{"formula": "tetragonal SrFeC", "sg": "P4/nmm", "xc": "r2SCAN+rVV10", "mean Bader effective charge Q_B of Sr [e]": 1.02, "mean Bader effective charge Q_B of Fe [e]": 0.63, "mean Bader effective charge Q_B of C [e]": -1.46}